Relaxed structures from a DFT study of Ni(iPr-amd)2 adsorbed on Al/Ni-terminated NiAl(110) precovered with 2.4 CH3 per nm²

They can include metastable forms and reference structures, such as a clean host or a free molecule. Learned potentials proposed many of the starting structures, and made any amorphous part.

A slab (Al56C20H46N4Ni57), relaxed in rev-vdW-DF2 with the first 56 atoms held:
183
Lattice="14.112 0 0 -4.704 11.6418 0 0 0 27.5" pbc="T T F"
Ni 0 0 6
Ni 7.056 0 6
Al 4.704 0.832 6
Al 11.76 0.832 6
Ni 2.352 1.663 6
Ni 9.408 1.663 6
Al 0 2.495 6
Al 7.056 2.495 6
Ni 4.704 3.326 6
Ni 11.76 3.326 6
Al 2.352 4.158 6
Al 9.408 4.158 6
Ni 0 4.989 6
Ni 7.056 4.989 6
Al -2.352 5.821 6
Al 4.704 5.821 6
Ni 2.352 6.652 6
Ni 9.408 6.652 6
Al 0 7.484 6
Al 7.056 7.484 6
Ni -2.352 8.316 6
Ni 4.704 8.316 6
Al 2.352 9.147 6
Al 9.408 9.147 6
Ni 0 9.979 6
Ni 7.056 9.979 6
Al -2.352 10.81 6
Al 4.704 10.81 6
Ni 3.528 0 8.037
Ni 10.584 0 8.037
Al 1.176 0.832 8.037
Al 8.232 0.832 8.037
Ni 5.88 1.663 8.037
Ni 12.936 1.663 8.037
Al 3.528 2.495 8.037
Al 10.584 2.495 8.037
Ni 1.176 3.326 8.037
Ni 8.232 3.326 8.037
Al -1.176 4.158 8.037
Al 5.88 4.158 8.037
Ni 3.528 4.989 8.037
Ni 10.584 4.989 8.037
Al 1.176 5.821 8.037
Al 8.232 5.821 8.037
Ni -1.176 6.652 8.037
Ni 5.88 6.652 8.037
Al 3.528 7.484 8.037
Al 10.584 7.484 8.037
Ni 1.176 8.316 8.037
Ni 8.232 8.316 8.037
Al -1.176 9.147 8.037
Al 5.88 9.147 8.037
Ni -3.528 9.979 8.037
Ni 3.528 9.979 8.037
Al 1.176 10.81 8.037
Al 8.232 10.81 8.037
Ni 7.052 0.025 10.024
Al 4.694 0.841 10.033
Ni 2.345 1.661 10.041
Al 2.333 4.157 10.01
Al 9.415 4.177 10.049
Ni -0.027 4.978 10.019
Ni 9.415 6.657 10
Al -0.018 7.478 10.033
Al 7.069 7.506 10.008
Ni -2.347 8.332 10.048
Al 9.409 9.148 10.044
Al 11.759 0.843 10.086
Ni 9.442 1.696 10.073
Al -0.038 2.471 10.073
Al 7.048 2.492 10.104
Ni 4.731 3.343 10.119
Ni 11.73 3.31 10.094
Ni 7.041 4.98 10.075
Al -2.341 5.835 10.072
Al 4.699 5.837 10.086
Ni 2.354 6.696 10.128
Ni 4.67 8.333 10.074
Al 2.327 9.139 10.102
Ni -0.044 9.985 10.061
Ni 7.086 10.018 10.062
Al -2.367 10.838 10.073
Al 4.728 10.853 10.051
Ni 9.366 11.618 10.076
Ni 3.465 4.935 11.911
Ni 5.965 6.743 11.901
Ni 8.216 8.348 11.948
Ni 3.586 10.048 11.939
Ni 3.566 0.007 12.038
Ni 5.834 1.578 12.026
Ni 1.168 3.294 11.955
Ni 8.293 3.357 11.959
Ni 10.596 5.006 11.97
Ni -1.17 6.669 12.043
Ni 1.028 8.229 12.035
Ni -3.578 9.984 11.971
Al 1.242 10.738 12.046
Ni 10.627 0.058 12.054
Al 1.139 0.823 12.119
Al 8.241 0.863 12.139
Ni 12.88 1.605 12.073
Al 3.476 2.504 12.106
Al -1.162 4.149 12.124
Al 1.167 5.722 12.071
Al 8.271 5.855 12.137
Al 10.537 7.5 12.135
Al -1.251 9.2 12.14
Al 5.885 9.206 12.074
Al 5.921 4.189 12.332
Al 3.517 7.51 12.36
Al 10.585 2.554 12.546
Al 8.237 10.775 12.622
C 4.391 1.372 13.719
C -0.331 8.044 13.771
H 5.467 1.4 14.017
H 3.992 0.398 14.078
H -0.758 7.079 14.121
H 0.725 8.079 14.119
Ni 11.769 0.799 14.349
H 3.898 2.157 14.327
C 5.569 4.441 14.331
H 10.524 5.221 14.349
H 6.678 8.391 14.332
H -0.856 8.833 14.349
C 3.488 7.351 14.392
N 10.766 2.489 14.522
H 1.112 3.381 14.531
H 4.512 4.651 14.561
N 8.238 10.884 14.636
H 12.49 3.616 14.735
H 6.169 5.286 14.705
H 2.783 6.567 14.713
H -3.546 9.655 14.674
H 3.319 10.667 14.745
H 8.33 3.467 14.781
H 4.48 7.097 14.791
H 3.17 8.312 14.825
H 5.755 9.852 14.796
H 5.869 3.532 14.875
C 6.497 9.116 15.142
C 9.455 11.436 15.152
C 9.71 1.925 15.292
C 11.542 3.53 15.298
C 10.884 4.911 15.343
H -2.55 10.984 15.317
N 0.048 1.06 15.373
C -3.519 10.476 15.408
H 2.155 1.289 15.463
H 8.58 9.001 15.541
H 7.085 0.259 15.614
N 9.973 0.707 15.622
C 8.51 2.765 15.61
C 1.223 3.209 15.614
C 7.795 9.78 15.571
H 11.633 5.651 15.671
C 3.097 11.076 15.744
H 7.611 2.159 15.762
C 1.243 1.716 15.925
H 2.165 3.68 15.938
H 10.041 4.952 16.048
H 6.063 8.552 15.982
H 0.393 3.711 16.132
H 2.599 10.291 16.335
H -3.575 10.044 16.42
H 8.678 3.354 16.527
C 4.384 11.505 16.452
H 4.96 10.584 16.616
H 12.379 2.093 16.718
C 11.868 3.065 16.72
C 7.69 10.309 17.009
H 7.007 11.169 17.053
H 12.528 3.805 17.198
H 10.959 2.994 17.337
C 1.322 1.479 17.439
H 8.658 10.64 17.409
H 1.421 0.413 17.685
H 7.308 9.517 17.671
C 8.84 0.464 17.84
H 8.169 1.333 17.811
H 0.416 1.863 17.931
H 2.191 2.009 17.858
H 9.788 0.773 18.306
H 3.671 11.346 18.485

A slab (Al56C20H46N4Ni57, net moment 0.3 μB), relaxed in rev-vdW-DF2 with the first 56 atoms held:
183
Lattice="14.112 0 0 -4.704 11.6418 0 0 0 27.5" pbc="T T F"
Ni 0 0 6
Ni 7.056 0 6
Al 4.704 0.832 6
Al 11.76 0.832 6
Ni 2.352 1.663 6
Ni 9.408 1.663 6
Al 0 2.495 6
Al 7.056 2.495 6
Ni 4.704 3.326 6
Ni 11.76 3.326 6
Al 2.352 4.158 6
Al 9.408 4.158 6
Ni 0 4.989 6
Ni 7.056 4.989 6
Al -2.352 5.821 6
Al 4.704 5.821 6
Ni 2.352 6.652 6
Ni 9.408 6.652 6
Al 0 7.484 6
Al 7.056 7.484 6
Ni -2.352 8.316 6
Ni 4.704 8.316 6
Al 2.352 9.147 6
Al 9.408 9.147 6
Ni 0 9.979 6
Ni 7.056 9.979 6
Al -2.352 10.81 6
Al 4.704 10.81 6
Ni 3.528 0 8.037
Ni 10.584 0 8.037
Al 1.176 0.832 8.037
Al 8.232 0.832 8.037
Ni 5.88 1.663 8.037
Ni 12.936 1.663 8.037
Al 3.528 2.495 8.037
Al 10.584 2.495 8.037
Ni 1.176 3.326 8.037
Ni 8.232 3.326 8.037
Al -1.176 4.158 8.037
Al 5.88 4.158 8.037
Ni 3.528 4.989 8.037
Ni 10.584 4.989 8.037
Al 1.176 5.821 8.037
Al 8.232 5.821 8.037
Ni -1.176 6.652 8.037
Ni 5.88 6.652 8.037
Al 3.528 7.484 8.037
Al 10.584 7.484 8.037
Ni 1.176 8.316 8.037
Ni 8.232 8.316 8.037
Al -1.176 9.147 8.037
Al 5.88 9.147 8.037
Ni -3.528 9.979 8.037
Ni 3.528 9.979 8.037
Al 1.176 10.81 8.037
Al 8.232 10.81 8.037
Ni 0.033 0.024 10.02
Ni 7.058 0 10.02
Al 0.005 2.518 10.033
Ni 4.667 3.284 10.035
Al 2.333 4.151 10.016
Ni -0.013 5.005 10.002
Ni -2.328 8.334 10.036
Al 9.44 9.177 10.049
Ni -0.02 9.96 10.043
Ni 7.069 9.977 10.019
Al 4.7 10.818 10.021
Al 4.683 0.804 10.074
Al 11.755 0.82 10.106
Ni 2.364 1.667 10.094
Al 7.069 2.519 10.053
Ni 11.717 3.318 10.132
Al 9.399 4.18 10.056
Ni 7.043 5.016 10.05
Al 4.678 5.816 10.082
Al 11.743 5.826 10.079
Ni 2.359 6.662 10.062
Ni 9.388 6.673 10.051
Al -0.008 7.493 10.058
Al 7.019 7.486 10.073
Ni 4.664 8.308 10.12
Al 2.343 9.168 10.093
Al -2.344 10.812 10.074
Ni 9.463 1.701 10.177
Ni 5.829 1.674 11.934
Ni 13.024 1.7 11.932
Ni 3.432 4.824 11.947
Ni 8.27 8.364 11.941
Ni 1.215 3.345 11.961
Ni 8.239 3.413 12.017
Al 5.829 4.136 12.041
Ni 10.554 5.016 12.031
Ni -1.183 6.729 11.985
Ni 1.107 8.334 11.989
Ni -3.434 9.958 12.033
Ni 3.544 10.051 12.017
Ni -1.195 11.58 12.036
Ni 5.776 11.562 12.012
Al 8.133 0.918 12.078
Al -1.158 4.211 12.117
Al 1.137 5.823 12.13
Al 8.16 5.917 12.119
Ni 5.8 6.67 12.076
Al 10.612 7.529 12.099
Al 5.956 9.142 12.07
Al 8.297 10.842 12.11
Al 1.172 0.865 12.214
Al 3.438 7.486 12.22
Al 1.157 10.818 12.154
Al 10.657 2.425 12.409
Al 3.507 2.391 12.678
Al -1.177 9.213 12.893
C 8.958 4.788 13.731
C 5.128 10.283 13.719
H 10.024 4.861 14.045
C 4.404 6.945 13.985
H 5.813 2.165 14.094
H 8.591 3.791 14.056
H 5.489 6.668 14.069
H 4.067 10.199 14.052
Ni -2.736 11.208 14.052
H 5.507 11.252 14.103
H 0.951 8.338 14.327
H 5.684 9.511 14.289
C 10.712 2.188 14.441
H 0.427 3.558 14.444
H 8.415 5.523 14.36
H 3.848 6.092 14.404
H 8.758 8.47 14.354
N 3.835 2.163 14.589
H 4.272 7.822 14.64
H 11.466 1.429 14.703
H -0.329 6.117 14.737
H -0.288 1.181 14.849
H 9.735 1.857 14.836
N -0.99 8.773 14.77
C 5.236 2.237 15.048
H 10.986 3.123 14.956
N 1.739 1.316 15.07
H 5.352 4.413 15.099
H 5.346 0.104 15.245
C 0.289 8.165 15.207
H 1.361 6.292 15.255
N -3.041 9.678 15.33
C 2.8 2.026 15.444
C 0.11 3.189 15.433
C 0.332 6.647 15.439
H -0.97 3.378 15.541
C 8.867 8.429 15.451
C -2.109 8.761 15.543
C 0.386 1.691 15.563
H 9.228 10.512 15.607
C 5.7 3.55 15.688
H 6.801 3.571 15.704
H 9.292 7.449 15.717
C 5.634 0.99 15.83
H 7.858 8.492 15.894
H 6.725 0.968 15.986
H -2.196 6.676 16.013
C 9.725 9.592 15.958
H 1.052 9.98 16.142
H 0.629 3.774 16.204
C 0.927 8.917 16.377
H 0.066 6.355 16.465
C -2.266 7.637 16.544
H 1.92 8.492 16.593
H 5.352 3.682 16.722
H 2.966 3.802 16.668
H 5.15 0.92 16.817
C 2.87 2.713 16.793
H 13.106 0.809 16.999
C 0.021 1.203 16.979
H 10.899 7.664 17.075
H 0.701 0.415 17.314
H 3.762 2.368 17.331
H -1.461 7.661 17.29
H 0.325 8.84 17.297
H 2.005 2.493 17.42
C 9.703 9.636 17.506
H 0.062 2.022 17.713
H 8.825 10.203 17.845
H -3.51 10.118 17.915
H 9.621 8.637 17.954

A slab (Al56C20H46N4Ni57), relaxed in rev-vdW-DF2 with the first 56 atoms held:
183
Lattice="14.112 0 0 -4.704 11.6418 0 0 0 27.5" pbc="T T F"
Ni 0 0 6
Ni 7.056 0 6
Al 4.704 0.832 6
Al 11.76 0.832 6
Ni 2.352 1.663 6
Ni 9.408 1.663 6
Al 0 2.495 6
Al 7.056 2.495 6
Ni 4.704 3.326 6
Ni 11.76 3.326 6
Al 2.352 4.158 6
Al 9.408 4.158 6
Ni 0 4.989 6
Ni 7.056 4.989 6
Al -2.352 5.821 6
Al 4.704 5.821 6
Ni 2.352 6.652 6
Ni 9.408 6.652 6
Al 0 7.484 6
Al 7.056 7.484 6
Ni -2.352 8.316 6
Ni 4.704 8.316 6
Al 2.352 9.147 6
Al 9.408 9.147 6
Ni 0 9.979 6
Ni 7.056 9.979 6
Al -2.352 10.81 6
Al 4.704 10.81 6
Ni 3.528 0 8.037
Ni 10.584 0 8.037
Al 1.176 0.832 8.037
Al 8.232 0.832 8.037
Ni 5.88 1.663 8.037
Ni 12.936 1.663 8.037
Al 3.528 2.495 8.037
Al 10.584 2.495 8.037
Ni 1.176 3.326 8.037
Ni 8.232 3.326 8.037
Al -1.176 4.158 8.037
Al 5.88 4.158 8.037
Ni 3.528 4.989 8.037
Ni 10.584 4.989 8.037
Al 1.176 5.821 8.037
Al 8.232 5.821 8.037
Ni -1.176 6.652 8.037
Ni 5.88 6.652 8.037
Al 3.528 7.484 8.037
Al 10.584 7.484 8.037
Ni 1.176 8.316 8.037
Ni 8.232 8.316 8.037
Al -1.176 9.147 8.037
Al 5.88 9.147 8.037
Ni -3.528 9.979 8.037
Ni 3.528 9.979 8.037
Al 1.176 10.81 8.037
Al 8.232 10.81 8.037
Al 11.792 0.843 10.046
Ni 9.417 1.646 10.041
Al 7.072 2.473 10.022
Ni -0.026 4.954 10.046
Al -2.35 5.814 10.048
Ni 2.381 6.641 10.045
Al -0.018 7.455 10.006
Al 7.09 7.477 10.034
Ni -2.359 8.302 10
Ni 7.101 9.992 10.007
Al -2.36 10.789 10.031
Al 4.718 0.83 10.108
Al 0.003 2.475 10.058
Ni 4.683 3.289 10.07
Ni 11.804 3.344 10.07
Al 2.337 4.125 10.055
Al 9.429 4.118 10.077
Ni 7.111 4.973 10.066
Al 4.745 5.817 10.072
Ni 9.415 6.625 10.06
Ni 4.723 8.267 10.108
Al 2.373 9.124 10.086
Al 9.403 9.121 10.074
Ni 0.018 9.978 10.082
Al 4.708 10.783 10.052
Ni -4.673 11.637 10.074
Ni 2.342 1.65 10.15
Ni 2.333 11.595 10.158
Ni 10.643 0.023 11.948
Ni 3.5 4.96 11.932
Ni 1.067 8.222 11.89
Ni -1.247 11.591 11.923
Ni 5.942 1.736 11.993
Ni 12.971 1.677 12.011
Ni 1.093 3.325 11.99
Ni 8.205 3.288 12.039
Al 5.829 4.217 12.031
Ni 10.644 4.975 11.978
Ni -1.161 6.598 11.96
Ni 6.016 6.714 12.032
Al 5.948 9.228 12.024
Ni 3.584 9.924 12.027
Ni -3.536 9.968 11.963
Al 8.315 0.765 12.096
Al 10.626 2.491 12.117
Al 8.313 5.747 12.15
Al 1.182 5.777 12.077
Ni 8.254 8.282 12.051
Al -1.227 9.089 12.127
Al 3.559 7.415 12.229
Al 10.64 7.468 12.16
Al 8.249 10.813 12.152
Al 1.128 10.772 12.319
Al 1.208 0.839 12.435
Al 3.505 2.487 12.433
Al -1.191 4.175 12.641
C 7.429 1.899 13.678
C 7.394 6.879 13.786
H 6.351 1.794 13.947
C 3.441 8.531 13.972
H 3.51 9.65 14
H 7.763 2.886 14.067
H 6.326 6.851 14.099
H 7.818 7.84 14.142
Ni 0.031 2.472 14.167
H 7.941 1.137 14.3
H 5.134 3.404 14.341
H -4.231 10.897 14.297
N 1.397 1.085 14.448
N 3.335 2.46 14.446
H 7.895 6.084 14.376
H 0.574 6.287 14.374
C 0.971 10.766 14.355
H 2.502 8.284 14.489
H 5.625 11.614 14.526
H 4.295 8.181 14.576
N -1.186 3.944 14.665
H 3.562 5.207 14.672
H 10.681 5.304 14.723
H 0.668 9.769 14.715
H 0.194 11.484 14.657
H -1.834 10.51 14.752
H 1.339 4.762 14.925
H 1.915 11.036 14.855
C 2.333 1.883 15.106
C 4.387 3.256 15.146
C -3.754 11.448 15.134
C 11.679 3.445 15.169
C 0.657 5.577 15.213
H 9.602 4.024 15.326
N 11.587 2.182 15.38
C 10.599 4.47 15.438
C 3.983 4.678 15.541
C 10.277 0.122 15.617
H 9.469 2.111 15.583
C -0.7 5.025 15.605
H -1.428 5.857 15.563
C -2.572 10.587 15.563
H -2.932 9.57 15.783
H 4.888 5.221 15.862
H 13.246 0.685 15.979
C 10.375 1.605 15.969
H 4.623 11.342 15.984
H 5.269 1.464 16.062
H 1.101 6.129 16.056
H 6.399 11.198 16.072
C 9.281 11.547 16.218
C 5.143 2.534 16.274
H 8.75 10.582 16.257
H 6.147 2.979 16.357
H 3.26 4.717 16.368
H 10.671 4.876 16.46
H -2.071 10.965 16.468
C 2.216 2.005 16.608
H 1.188 1.821 16.922
H 2.502 3.007 16.942
C -0.624 4.503 17.046
H 2.869 1.285 17.125
H 0.144 3.72 17.122
H 0.285 0.082 17.223
H 4.66 2.643 17.254
H -1.569 4.074 17.403
C 10.409 1.792 17.492
H -0.346 5.326 17.721
H 10.39 2.854 17.775
H 11.325 1.342 17.904
H 9.542 1.298 17.955

A slab (Al56C20H46N4Ni57), relaxed in rev-vdW-DF2 with the first 56 atoms held:
183
Lattice="14.112 0 0 -4.704 11.6418 0 0 0 27.5" pbc="T T F"
Ni 0 0 6
Ni 7.056 0 6
Al 4.704 0.832 6
Al 11.76 0.832 6
Ni 2.352 1.663 6
Ni 9.408 1.663 6
Al 0 2.495 6
Al 7.056 2.495 6
Ni 4.704 3.326 6
Ni 11.76 3.326 6
Al 2.352 4.158 6
Al 9.408 4.158 6
Ni 0 4.989 6
Ni 7.056 4.989 6
Al -2.352 5.821 6
Al 4.704 5.821 6
Ni 2.352 6.652 6
Ni 9.408 6.652 6
Al 0 7.484 6
Al 7.056 7.484 6
Ni -2.352 8.316 6
Ni 4.704 8.316 6
Al 2.352 9.147 6
Al 9.408 9.147 6
Ni 0 9.979 6
Ni 7.056 9.979 6
Al -2.352 10.81 6
Al 4.704 10.81 6
Ni 3.528 0 8.037
Ni 10.584 0 8.037
Al 1.176 0.832 8.037
Al 8.232 0.832 8.037
Ni 5.88 1.663 8.037
Ni 12.936 1.663 8.037
Al 3.528 2.495 8.037
Al 10.584 2.495 8.037
Ni 1.176 3.326 8.037
Ni 8.232 3.326 8.037
Al -1.176 4.158 8.037
Al 5.88 4.158 8.037
Ni 3.528 4.989 8.037
Ni 10.584 4.989 8.037
Al 1.176 5.821 8.037
Al 8.232 5.821 8.037
Ni -1.176 6.652 8.037
Ni 5.88 6.652 8.037
Al 3.528 7.484 8.037
Al 10.584 7.484 8.037
Ni 1.176 8.316 8.037
Ni 8.232 8.316 8.037
Al -1.176 9.147 8.037
Al 5.88 9.147 8.037
Ni -3.528 9.979 8.037
Ni 3.528 9.979 8.037
Al 1.176 10.81 8.037
Al 8.232 10.81 8.037
Al 11.754 0.834 10.04
Ni 2.343 1.645 10.043
Al 7.084 2.493 10.027
Ni 7.065 5.001 10.027
Al 11.761 5.776 10.017
Ni 9.421 6.652 10.047
Ni -2.384 8.279 10.032
Ni 4.722 8.297 10.036
Al 2.378 9.136 10.009
Ni 7.079 9.97 10.038
Al -2.378 10.767 10.048
Ni 9.403 11.618 10.033
Al 4.725 0.831 10.098
Ni 9.419 1.654 10.058
Al -0.001 2.504 10.078
Ni 4.718 3.321 10.056
Ni 11.73 3.297 10.062
Al 2.361 4.139 10.05
Al 9.402 4.135 10.064
Ni 0.055 5.028 10.13
Al 4.705 5.803 10.077
Al 0.029 7.518 10.117
Al 7.088 7.496 10.082
Al 9.407 9.135 10.053
Ni 0.044 10.022 10.089
Al 4.705 10.792 10.076
Ni 2.342 11.61 10.107
Ni 2.336 6.621 10.17
Ni -1.284 6.616 11.923
Ni -1.279 11.605 11.939
Ni 10.606 0.045 11.971
Ni 12.853 1.691 11.983
Ni 5.979 1.785 11.992
Ni 1.203 3.319 12.013
Ni 8.2 3.333 12.014
Ni 3.51 4.946 12.023
Ni 10.573 4.938 11.97
Ni 5.926 6.671 11.983
Ni 1.272 8.589 12.015
Ni 3.467 9.955 12.008
Al 1.11 0.813 12.124
Al 8.281 0.762 12.114
Al 3.587 2.414 12.108
Al -1.198 4.151 12.096
Al 8.244 5.794 12.127
Al 3.608 7.44 12.106
Ni 8.29 8.363 12.074
Al -1.172 9.121 12.061
Al 5.906 9.173 12.129
Ni -3.601 9.941 12.051
Al 8.175 10.889 12.12
Al 5.91 4.209 12.153
Al 10.592 7.407 12.166
Al 1.096 5.94 12.355
Al 10.443 2.486 12.739
Al 1.065 11.109 12.654
C 2.765 3.57 13.692
C 2.749 8.696 13.658
C 9.731 8.609 13.779
Ni 7.619 1.902 13.988
H 1.697 3.512 14.001
H 3.147 4.56 14.028
H 1.705 8.651 14.038
H 3.181 9.654 14.02
H 12.542 2.026 14.101
H 8.678 8.557 14.136
H 10.137 9.591 14.106
H -1.195 11.188 14.101
H 3.297 7.915 14.229
H 3.287 2.827 14.325
C 0.997 6.128 14.386
H 10.284 7.843 14.362
N 0.787 11.127 14.585
N 10.692 2.678 14.661
H 7.118 5.6 14.741
H 0.268 6.907 14.654
H 0.662 5.192 14.847
H 1.967 6.387 14.839
H -0.781 8.825 14.807
H 5.797 3.346 14.89
H -1.347 4.425 14.988
H 5.068 10.207 14.96
C -0.617 10.994 15.038
C 12.079 2.354 15.068
N 7.555 0.326 15.245
H -0.086 3.21 15.323
N 8.491 3.161 15.253
H 11.734 0.252 15.474
H 9.506 0.845 15.508
C 9.788 3.243 15.509
C -1.129 3.496 15.536
C -1.09 9.615 15.512
C 1.801 11.199 15.486
H 4.003 1.439 15.627
H -2.191 9.61 15.555
C 7.544 5.426 15.742
H 8.563 5.842 15.754
C 6.121 3.361 15.947
C 8.807 0.189 16.04
C 3.654 0.465 15.995
C 12.193 1.122 15.963
C 4.758 10.443 15.99
H 2.554 0.491 16.058
H 13.259 0.892 16.131
C 7.532 3.932 16.08
H 6.064 2.335 16.334
H 10.858 4.873 16.425
H 4.118 9.628 16.355
H 5.409 3.988 16.507
H 6.932 5.987 16.467
H -0.72 9.341 16.509
H 1.532 9.293 16.451
H -1.191 3.708 16.612
H 5.666 10.452 16.613
C 10.308 3.971 16.732
C 1.684 10.344 16.735
H 11.723 1.266 16.949
H 4.038 0.335 17.019
H 7.802 3.818 17.146
H 11.006 3.334 17.288
H 0.812 10.655 17.324
H 9.518 4.276 17.421
H 2.553 10.407 17.385
C 8.706 0.749 17.472
H 8.025 1.609 17.51
H 9.699 1.09 17.802
H 8.364 0.012 18.212

A slab (Al56C4H12Ni56), relaxed in rev-vdW-DF2 with the first 56 atoms held:
128
Lattice="14.112 0 0 -4.704 11.6418 0 0 0 27.5" pbc="T T F"
Ni 0 0 6
Ni 7.056 0 6
Al 4.704 0.832 6
Al 11.76 0.832 6
Ni 2.352 1.663 6
Ni 9.408 1.663 6
Al 0 2.495 6
Al 7.056 2.495 6
Ni 4.704 3.326 6
Ni 11.76 3.326 6
Al 2.352 4.158 6
Al 9.408 4.158 6
Ni 0 4.989 6
Ni 7.056 4.989 6
Al -2.352 5.821 6
Al 4.704 5.821 6
Ni 2.352 6.652 6
Ni 9.408 6.652 6
Al 0 7.484 6
Al 7.056 7.484 6
Ni -2.352 8.316 6
Ni 4.704 8.316 6
Al 2.352 9.147 6
Al 9.408 9.147 6
Ni 0 9.979 6
Ni 7.056 9.979 6
Al -2.352 10.81 6
Al 4.704 10.81 6
Ni 3.528 0 8.037
Ni 10.584 0 8.037
Al 1.176 0.832 8.037
Al 8.232 0.832 8.037
Ni 5.88 1.663 8.037
Ni 12.936 1.663 8.037
Al 3.528 2.495 8.037
Al 10.584 2.495 8.037
Ni 1.176 3.326 8.037
Ni 8.232 3.326 8.037
Al -1.176 4.158 8.037
Al 5.88 4.158 8.037
Ni 3.528 4.989 8.037
Ni 10.584 4.989 8.037
Al 1.176 5.821 8.037
Al 8.232 5.821 8.037
Ni -1.176 6.652 8.037
Ni 5.88 6.652 8.037
Al 3.528 7.484 8.037
Al 10.584 7.484 8.037
Ni 1.176 8.316 8.037
Ni 8.232 8.316 8.037
Al -1.176 9.147 8.037
Al 5.88 9.147 8.037
Ni -3.528 9.979 8.037
Ni 3.528 9.979 8.037
Al 1.176 10.81 8.037
Al 8.232 10.81 8.037
Ni 9.412 1.64 10.035
Al 7.079 2.499 10.045
Ni 11.758 3.303 10.028
Ni 7.067 5.004 10.026
Al 11.764 5.778 10.026
Ni -2.365 8.285 10.042
Ni 4.721 8.293 10.049
Al 2.387 9.135 10.03
Ni 0.028 9.971 10.047
Ni 7.08 9.961 10.048
Ni 9.409 11.613 10.046
Al 4.714 0.82 10.055
Al 11.756 0.825 10.065
Ni 2.358 1.636 10.05
Al 0.012 2.491 10.077
Ni 4.71 3.312 10.058
Al 2.358 4.134 10.056
Al 9.407 4.139 10.054
Ni 0.044 5.004 10.148
Al 4.706 5.795 10.084
Ni 9.422 6.648 10.059
Al 0.033 7.492 10.126
Al 7.089 7.49 10.092
Al 9.417 9.132 10.056
Al -2.365 10.767 10.077
Al 4.711 10.786 10.085
Ni 2.378 11.63 10.059
Ni 2.344 6.614 10.177
Ni -1.282 6.599 11.934
Ni 5.936 1.711 11.967
Ni 12.941 1.664 11.992
Ni 1.213 3.29 12.019
Ni 8.258 3.308 11.99
Ni 3.506 4.925 12.033
Ni 10.568 4.952 11.975
Ni 5.921 6.643 11.988
Ni 1.311 8.491 12.033
Ni -1.209 11.604 11.972
Ni 5.857 11.631 12.003
Al 1.159 0.782 12.142
Al 3.584 2.405 12.134
Al 3.611 7.431 12.139
Ni 8.301 8.364 12.077
Al -1.146 9.121 12.119
Ni -3.587 9.927 12.067
Ni 3.508 9.981 12.053
Al 1.127 10.93 12.122
Al 8.176 10.878 12.122
Al 8.246 0.838 12.196
Al 10.593 2.473 12.197
Al -1.204 4.115 12.154
Al 5.93 4.17 12.155
Al 8.235 5.784 12.163
Al 10.601 7.41 12.169
Al 5.915 9.138 12.156
Al 1.101 5.885 12.354
C 2.781 3.561 13.724
C 2.727 8.661 13.724
C 9.768 8.616 13.779
H 1.722 3.501 14.052
H 3.166 4.551 14.055
H 1.683 8.628 14.103
H 8.72 8.571 14.147
H 3.166 9.617 14.085
H 10.191 9.585 14.123
H 3.322 2.82 14.347
H 3.263 7.872 14.294
C 0.803 6.023 14.367
H 10.313 7.838 14.353
H 0.123 6.858 14.596
H 0.336 5.106 14.758
H 1.745 6.186 14.916
